Computed values

With PET-OMAD-S+D3(BJ) (machine-learned potential), we obtain for ordered In0.75Ga0.25Se (space group No. 156) (-2% biaxial strain in the (0001) plane) a strain energy of 6.234 meV per atom and a half-trace of the in-plane stress tensor (compression negative) of -1.945 GPa.
With DFT (PBE), we obtain for ordered Ba0.5Sr0.5TiO3 (space group No. 225) (-1.5% biaxial strain in the (001) plane) a strain energy of 6.277 meV per atom and a half-trace of the in-plane stress tensor (compression negative) of -5.314 GPa.
With EAM (force field), we obtain for Cu15Al4 (space group No. 123) (+1.5% biaxial strain in the (001) plane) a strain energy of 1.872 meV per atom and a half-trace of the in-plane stress tensor (compression negative) of 1.590 GPa.
Calculations on thallium(I) chloride (space group No. 225) (+2.25% uniaxial strain along [001]) with PET-OMAD-S (machine-learned potential) yield a strain energy of 2.123 meV per atom and a uniaxial stress σ (positive in tension) of 0.904 GPa.
With PET-MAD-S 1.6 (machine-learned potential), we obtain for Nb3Mo3PtAl (space group No. 25) (-2.25% biaxial strain in the (100) plane) a strain energy of 20.73 meV per atom and a half-trace of the in-plane stress tensor (compression negative) of -9.454 GPa.
Calculations on ordered HfSnS3.5Se0.5 (space group No. 8) (+2% uniaxial strain along [001]) with r2SCAN meta-GGA yield a strain energy of 1.871 meV per atom and a uniaxial stress σ (positive in tension) of 1.307 GPa.
Calculations on HfSnO4 (space group No. 65) (-2.25% biaxial strain in the (001) plane, other dimensions held) with DFT-LDA yield a strain energy of 18.67 meV per atom and a half-trace of the in-plane stress tensor (compression negative) of -11.51 GPa.
Calculations on Ag3Cu3Sn2 (space group No. 25) (-1% biaxial strain in the (001) plane) with DFT-LDA (remark: doubtful) yield a strain energy of 1.414 meV per atom.
With DFT (PBE), we obtain for an atomically thin sheet of bismuth sulfobromide (+1.5% biaxial strain in its plane) a strain energy of 3.136 meV per atom and an average in-plane stress (tensile positive) of 0.844 N/m.
Calculations on TaW2 (space group No. 69) (+1.2% biaxial strain in the (001) plane) with MACE-MPA-0 (machine-learned potential) yield a strain energy of 6.816 meV per atom and a half-trace of the in-plane stress tensor (compression negative) of 5.280 GPa.
Calculations on chromium(II) oxide (space group No. 131) (+0.8% biaxial strain in the (001) plane) with CHGNet 0.3.0 (machine-learned potential) yield a strain energy of 0.556 meV per atom and a half-trace of the in-plane stress tensor (compression negative) of 0.885 GPa.
Calculations on rock-salt TiN (space group Fm-3m) (+1% uniaxial strain along [110]) with PET-OMAD-S (machine-learned potential) yield a strain energy of 1.089 meV per atom and a uniaxial stress σ (positive in tension) of 3.755 GPa.
Calculations on an atomically thin sheet of Hf2TiS6 (-1.5% biaxial strain in its plane) with DFT (PBE) yield a strain energy of 5.294 meV per atom and an average in-plane stress (tensile positive) of -1.603 N/m.
With GFN1-xTB (tight binding), we obtain for ordered Ge0.375Si0.625 (space group No. 6) (-1.6% uniaxial strain along [100]) a strain energy of 2.100 meV per atom and a uniaxial stress σ (positive in tension) of -1.829 GPa.
Calculations on BaPdZnAs2 (space group C2/m) (+1.6% biaxial strain in the (001) plane) with PET-OMAD-S (machine-learned potential) yield a strain energy of 3.628 meV per atom and a half-trace of the in-plane stress tensor (compression negative) of 1.653 GPa.
Calculations on Pb3Sn3STe5 (space group No. 47) (+1.5% uniaxial strain along [001], other dimensions held) with PET-OMAD-S (machine-learned potential) yield a strain energy of 1.557 meV per atom and a uniaxial stress σ (positive in tension) of 1.043 GPa.
Calculations on Mg3B5C (space group No. 38) (+1.2% biaxial strain in the (010) plane) with PET-OMAD-S (machine-learned potential) yield a strain energy of 3.128 meV per atom and a half-trace of the in-plane stress tensor (compression negative) of 4.423 GPa.
Calculations on Ba3TaTi2O9 (space group No. 123) (-1.5% uniaxial strain along [110]) with MACE-MPA-0 (machine-learned potential) yield a strain energy of 2.346 meV per atom and a uniaxial stress σ (positive in tension) of -3.695 GPa.
Calculations on PbBr2 (space group Cmce) (+3% biaxial strain in the (001) plane) with rev-vdW-DF2 yield a strain energy of 5.206 meV per atom and a half-trace of the in-plane stress tensor (compression negative) of 0.778 GPa.
With DFT (PBEsol), we obtain for Mg2WB6 (space group No. 191) (-1% biaxial strain in the (0001) plane) (remark: doubtful) a strain energy of 3.690 meV per atom.
With PET-OMat-S (machine-learned potential), we obtain for NbCo2 (space group Fd-3m) (+1% biaxial strain in the (111) plane, other dimensions held) a strain energy of 3.616 meV per atom and a half-trace of the in-plane stress tensor (compression negative) of 4.417 GPa.
With DFT (PBEsol), we obtain for Al2PAs (space group R3m) (+3% biaxial strain in the (0001) plane, other dimensions held) a strain energy of 21.97 meV per atom and a half-trace of the in-plane stress tensor (compression negative) of 5.140 GPa.
With MACE-MPA-0 (machine-learned potential), we obtain for Pb3ZrTi2O9 (space group Cmm2) (+6.75% shear strain between [010] and [100]) a strain energy of 8.811 meV per atom and a shear component of the stress tensor of 2.838 GPa.
With PBE+D3(BJ), we obtain for HfSSe (space group No. 156) (+1.2% shear strain between [11-20] and [1-100]) a strain energy of 0.553 meV per atom and a shear component of the stress tensor of 0.648 GPa.
Calculations on ordered Al0.75In0.25 (space group No. 139) (+2% biaxial strain in the (001) plane) with DFT-LDA (remark: doubtful: the k-mesh, or the interpolation on it, may be too coarse) yield a strain energy of 2.406 meV per atom and a half-trace of the in-plane stress tensor (compression negative) of 1.174 GPa.
Calculations on Y6ScGaN8 (space group C2/m) (-1.5% uniaxial strain along [010]) with DFT (PBEsol) yield a strain energy of 2.796 meV per atom and a uniaxial stress σ (positive in tension) of -4.415 GPa.
With PET-OMAD-S (machine-learned potential), we obtain for ordered Ge1.5Si1.5N4 (space group No. 6) (-1.6% biaxial strain in the (001) plane) a strain energy of 7.098 meV per atom and a half-trace of the in-plane stress tensor (compression negative) of -6.306 GPa.
With PET-MAD-S 1.6 (machine-learned potential), we obtain for Ta2W3VC6 (space group No. 8) (-3% biaxial strain in the (010) plane, other dimensions held) a strain energy of 39.73 meV per atom and a half-trace of the in-plane stress tensor (compression negative) of -21.00 GPa.
Calculations on ordered W0.5Mo0.5 (space group No. 65) (-1% biaxial strain in the (001) plane) with DFT (PBE) yield a strain energy of 4.809 meV per atom and a half-trace of the in-plane stress tensor (compression negative) of -4.802 GPa.
Calculations on ordered BaZr0.5Ti0.5O3 (space group No. 225) (-2.4% uniaxial strain along [001]) with SevenNet-0+D3(BJ) (machine-learned potential) yield a strain energy of 6.542 meV per atom and a uniaxial stress σ (positive in tension) of -6.469 GPa.
With DFT (PBE), we obtain for Pb2HfNbO6 (space group No. 123) (-0.5% uniaxial strain along [001]) (remark: doubtful: it includes the strain energy of another functional's geometry) a strain energy of 1.744 meV per atom.
Calculations on pyrochlore yttrium hafnate (space group No. 227) (+2% uniaxial strain along [001], other dimensions held) with r2SCAN meta-GGA yield a strain energy of 5.187 meV per atom and a uniaxial stress σ (positive in tension) of 6.602 GPa.